Simulation summary

Crystal	Space group	Case	Functional	Surface formation energy [J m⁻²]
ordered NiGe0.5Si0.5 (10-1)	P21/m	no spin	r²SCAN	1.7
AlCu (110)	Pm-3m	-	r²SCAN	0.8